Task: estimate the TASK result for SnCr2MgO6 [R3, rhombohedral].
Answer: largest local magnetic moment (spin contribution) 3.095 μB

Q: What does DD-r²SCANH give for AlMnF5 [Immm, orthorhombic] (under biaxial strain of +0.8% in the (100) plane)?
A: The largest local magnetic moment (spin contribution) is 4.482 μB.
In the lab, unstrained AlMnF5 (phase not stated) shows an ordered moment of 4.05 μB (for Mn, 1.2 K).

Task: estimate the mTASK result for GaMnInF6 [P312, trigonal] ((0001) plane strained biaxially by +3%, remaining dimensions unchanged).
Answer: largest local magnetic moment (spin contribution) 4.750 μB

Q: What does DFT (LDA) give for MnTe [Cmc21, orthorhombic]?
A: The largest local magnetic moment (spin contribution) is 4.473 μB.
Measurements on MnTe (NiAs type, P63/mmc) find an ordered moment of 5 μB (for Mn).

Task: estimate the hybrid DFT (HSE06) result for SnMnTl2S4 [I-42m, tetragonal].
Answer: largest local magnetic moment (spin contribution) 4.508 μB

Task: estimate the WC result for TaCrBa2O6 [Fm-3m, cubic] (remark: not the ground state).
Answer: largest local magnetic moment (spin contribution) 2.578 μB

Q: What does WC give for NiWF6 [R-3]?
A: The largest local magnetic moment (spin contribution) is 1.398 μB.

Q: What does hybrid DFT (HSE06) give for InOsBa2O6 [Fm-3m, cubic] (remark: not the ground state)?
A: The largest local magnetic moment (spin contribution) is 1.663 μB.